Task: estimate the r²SCAN result for SnNi2Tm6 (No. 71) (remark: 4f levels left out).
Answer: computed electronic band gap E_g with SOC included 0.00 eV

Q: What does r²SCAN give for Hg3AsO4 (P21/c)?
A: The distance between the nearest arsenic and oxygen atoms is 1.68 Å and the distance between the nearest mercury and oxygen atoms is 2.17 Å.

Task: estimate the r²SCAN+rVV10 result for PtHgCl6 (No. 15).
Answer: computed direct band gap 2.16 eV and computed electronic band gap E_g with SOC included 2.00 eV

Q: What does r²SCAN+rVV10 shifted to the HSE06 gap give for NpBeBa2S5 (No. 36)?
A: The computed blueshift of the absorption onset from the bandgap is 0.10 eV, the E_onset (direct absorption, α = 10/μm) is 3.33 eV, the α at 589 nm (direct transitions only) is 0.00 per μm and the limiting efficiency of a 0.5-micrometre-thick solar cell based on the direct absorption spectrum is 8.4 %.